DFT results

Compound	Symmetry	System	Theory	Frequency of the highest-energy spin-wave excitations at room temperature [THz]	Line width Δν of the topmost magnon mode at room temperature [THz]	AFM transition temperature T_N (as used in spin dynamics) [K]
tetragonal FeRuO4	I41md	couplings: orders-hse06, transition: Néel, kelvin: 300	UppASD on a fit to orders in HSE06	22.1	1.9	605